Within RPBE, a single Zn adatom on one layer of pseudomorphic Zn on Cu(111) (remark: not checked against measurements; the added element's arrangement is assumed) is found to have a hopping diffusion barrier E_hop along the lowest-barrier direction of 0.002 eV.